## LiTaO₂ (R3m)
TASK results
calculated TASK lowest direct band gap minus fundamental band gap: 0.00 eV

## NaCa₂Y₂AsS₄ (C2/m)
TASK results
calculated TASK lowest direct band gap minus fundamental band gap: 0.47 eV

## LiCu₂Si₃P₃S₃ (P3₁)
TASK results
calculated TASK lowest direct band gap minus fundamental band gap: 0.45 eV

## magnesium telluride (MgTe) (Fm-3m)
TASK results
calculated TASK lowest direct band gap minus fundamental band gap: 1.95 eV

## NaLiB2C2 (P-3m1)
TASK results
calculated TASK lowest direct band gap minus fundamental band gap: 0.63 eV

## InSiPS (P6₃mc)
TASK results
calculated TASK lowest direct band gap minus fundamental band gap: 1.00 eV

## CdZnGe₂P₄ (I-4)
TASK results
calculated TASK lowest direct band gap minus fundamental band gap: 0.18 eV

## Li₄TeO₅ (I4/m)
TASK results
calculated TASK lowest direct band gap minus fundamental band gap: 0.40 eV

## MgSnP₂ (P-4m2)
TASK results
calculated TASK lowest direct band gap minus fundamental band gap: 0.00 eV

## InGaAl₅Sb₅As₂ (P1)
TASK results
calculated TASK lowest direct band gap minus fundamental band gap: 0.24 eV

## MoAs2Te2 (P3m1)
TASK results
calculated TASK lowest direct band gap minus fundamental band gap: 0.38 eV

## InGePS (P63mc)
TASK results
calculated TASK lowest direct band gap minus fundamental band gap: 0.22 eV

## 2H-LiNbSe₂
TASK results
calculated TASK lowest direct band gap minus fundamental band gap: 0.57 eV

## GaAlSi₄As₂ (P6₃mc)
TASK results
calculated TASK lowest direct band gap minus fundamental band gap: 0.68 eV

## HfSe₂S (P2₁/m)
TASK results
calculated TASK lowest direct band gap minus fundamental band gap: 0.22 eV

## CuPS (Pnma)
TASK results
calculated TASK lowest direct band gap minus fundamental band gap: 0.16 eV